Compound  System  Method  Remark  Solution energy (taking up wurtzite InN and giving off wurtzite GaN) [eV per In]
(101̄0)-cut slab of B4 (wurtzite, P63mc) GaN with 6 cationic layers and vacuum on both sides  bare 2×1 supercell of 33 Å² with 1 In substituting for Ga, dopants in the surface cation layer  one-shot HSE06 on r2SCAN+rVV10 orbitals and geometries  not checked against measurements  0.184